Computed values

crystal; functional; remark; result
amorphous Si30.5B5.5Y3.6O32N28.4; r²SCAN+rVV10; a learned potential made the glass; "density 2.928 g/cm³; Young's modulus 140 GPa; mean coordination of the cations 4.02; mean bond length 1.745 Å; formation energy -2.02 eV/atom"
amorphous iron-tungsten-boron (59 at.% Fe, 13 at.% W and 28 at.% B); r2SCAN; a learned potential made the glass; "density 9.430 g/cm³; mean coordination 11.9; mean bond length 2.467 Å; formation energy 0.0472 eV/atom"
amorphous Si-La-Ge-O (cation ratio Si:La:Ge = 50:40:10); r²SCAN+rVV10; a learned potential made the glass; "density 4.295 g/cm³; Young's modulus 69.7 GPa; mean coordination of the cations 5.27; mean bond length 2.118 Å; formation energy -3.18 eV/atom"
amorphous Ga-Ta-Hf-O (cation ratio Ga:Ta:Hf = 39:33:28); r²SCAN+rVV10; a learned potential made the glass; "density 7.283 g/cm³; Young's modulus 109 GPa; mean coordination of the cations 5.46; mean bond length 1.987 Å; formation energy -2.87 eV/atom"